Compound & System & Functional & Remark & C_Q (e²qQ/h) of ¹⁷O [MHz] & EFG tensor asymmetry \\
\hline
low-density amorphous InGaZnO$_{4}$ (4.75 g/cm³) & O atom (bonded to 2 In and 2 Zn; 3.84 Å from the defect) at an O vacancy (charge 0; the missing O was bonded to 2 In, 1 Ga and 1 Zn; nearest metals Zn at 1.8 Å, Ga at 1.9 Å, In at 2.6 Å, In at 2.6 Å and Ga at 3.3 Å) & r2SCAN meta-GGA & such values missed their lab check; a learned potential made the glass & 2.42 & 0.62 \\